Computed values

SrPtO3 [Cmcm, No. 63] / DFT (r2SCAN) / elongation of the equilibrium shape: 1.08 / flatness of the equilibrium shape: 1.05 / share of the equilibrium shape on its main form of face: 45 % / mean surface energy of the equilibrium shape: 1.38 J/m² / formation energy of a 5 nm particle: -1.583 eV per atom / sphericity of the equilibrium shape: 0.93
MgZn7Se8 [F-43m, No. 216] / r2SCAN+rVV10 / elongation of the equilibrium shape: 1 / flatness of the equilibrium shape: 1 / share of the equilibrium shape on its main form of face: 96 % / mean surface energy of the equilibrium shape: 0.57 J/m² / formation energy of a 5 nm particle: -0.791 eV per atom / sphericity of the equilibrium shape: 0.92